DFT results

rev-vdW-DF2 run on Ti5P3 (space group Pnma) (remark: not checked against measurements) finished: harmonic free energy of formation at 200 °C (from solid Ti and black phosphorus) = -1.146 eV/atom, harmonic free energy of formation at 300 °C (from solid Ti and black phosphorus) = -1.141 eV/atom, harmonic free energy of formation at 400 °C (from solid Ti and black phosphorus) = -1.136 eV/atom
rev-vdW-DF2//r2SCAN+rVV10 run on hydroxyl-covered α-Al2O3(0001) surface bearing 15.3 bridging OH groups nm⁻², reaction O-H* + Ta(NMe2)5 → O-Ta(NMe2)4* + HNMe2 (first ligand exchange), 1.37 nm² supercell (remark: r2SCAN+rVV10 missed its lab check on barriers) finished: activation barrier (from the adsorbed state) = 1.34 eV, transition-state energy (relative to the separated reactants) = 0.59 eV, reverse barrier (from the adsorbed products) = 0.13 eV
r2SCAN meta-GGA run on indium(III) phosphide (InP) (space group F-43m), shear plane (001), shear direction [100], remaining stresses zero finished: stiffness of the softest long-wavelength acoustic wave (at 28% shear strain) = 3.4 GPa
r2SCAN+rVV10 run on H-covered Si(001)-2×1, reaction GaCH3(g) + H* → GaH(CH3)* (insertion in a surface bond) at a surface Ge atom next to Si, 2.36 nm² cell (remark: not checked against measurements) finished: activation barrier (from the adsorbed state) = 0.77 eV, transition-state energy (relative to the separated reactants) = 0.09 eV, reverse barrier = 1.57 eV
PBEsol + non-self-consistent spin-orbit coupling on rescaled r2SCAN geometries run on Mo3Al (space group Pm-3n) (remark: not checked against measurements) finished: bulk ballistic conductance per area at 300 K (along [010]) = 0.554 ×10¹⁵ S/m²
ωB97M-V//r2SCAN+rVV10 run on a-Si3N4 slab terminated by NH2 (4.3 nm⁻²) and NH (4.3 nm⁻²), reaction Mo(CO)6 → MoC6O6(NH2)* (in which the surface's Si-N bond parts, with what it took from the surface in brackets) at a full inhibitor layer of pivalic acid (bound by tBuCOOH + NH2* → C5H9O2* + NH3; 3.4 per nm²), surface cell area 1.16 nm² (remark: not checked against measurements; from a constrained structure, not a true saddle; its edge-sharing tetrahedra may be unusually reactive; one patch of a glass that a learned potential made; the slab has a lower form) finished: transition-state energy (relative to the separated reactants) = 4.66 eV, activation barrier (from the adsorbed state) = 5.08 eV, shift of the transition-state energy by the inhibitor (inhibited less uninhibited surface, each at its best site) = 3.50 eV
B2GP-PLYP-D3(BJ)//ωB97X-D3(BJ) run on gaseous SnMeI3, name: triiodo(methyl)tin (remark: not checked against measurements) finished: vertical ionization energy = 9.37 eV, adiabatic ionization energy = 8.85 eV, adiabatic electron affinity = 2.14 eV
PBE0-D3(BJ)//ωB97X-D3(BJ) run on gaseous AuMe(PMe3), name: methyl(trimethylphosphine)gold (remark: not checked against measurements) finished: vertical ionization energy = 8.06 eV, adiabatic ionization energy = 7.64 eV
ωB97X-D3(BJ) run on an intermediate of the gas-phase addition MoOCl4 + BH3 → MoH(BH2O)Cl4, singlet, with both the old and the new bonds finished: entropy at 298 K and 1 bar relative to the separated reactants = -152.2 J/(mol K), Mo-B distance (additional bond between the two reactants) = 2.42 Å, Mo-B Mayer bond order (additional bond between the two reactants) = 0.28, total Hirshfeld charge on the first reactant's atoms = 0.14 e
r2SCAN meta-GGA run on amorphous InZnO_x (In/Zn = 1/3), Zn atom (bonded to 4 O; 3.47 Å from the defect) at interstitial H (charge -1; as H on metal; nearest metals Zn at 1.6 Å, Zn at 1.9 Å, In at 2.7 Å, Zn at 2.9 Å and Zn at 2.9 Å) (remark: such values missed their lab check; a learned potential made the glass; usually not the lowest form at this charge; includes a lasting rearrangement of the glass) finished: quadrupole coupling C_Q of ⁶⁷Zn = 22.7 MHz, field-gradient asymmetry η = 0.69
r2SCAN+rVV10 run on monoclinic (P21/c) ZrO2 with Y on 6.25% of the cation sites and compensating vacancies on 1.56% of the O sites, clamped to the polar phase's (001) plane at +3% biaxial strain, in its own lowest orientation, one quasi-random Zr30Y2O63 cell (remark: not checked against measurements) finished: energy relative to the polar Pca21 film = -87.8 meV per formula unit
LC-ωPBE + transition-state theory with a kT/h prefactor run on dangling bond of Si3≡C• type near the SiO2/4H-SiC(1-100) interface, 0.2 Å into the 4H-SiC from interface 1, total charge 0, reaction: C• + H2 → C-H + H (remark: one path at one site in one model; the same calculation in HSE06 missed its lab check) finished: log10 of the zero-point-corrected forward rate per second (at 125 °C) = 6.5, log10 of the zero-point-corrected forward rate per second (at 400 °C) = 9.3, log10 of the zero-point-corrected reverse rate per second (at 125 °C) = 5.4, log10 of the zero-point-corrected reverse rate per second (at 400 °C) = 8.7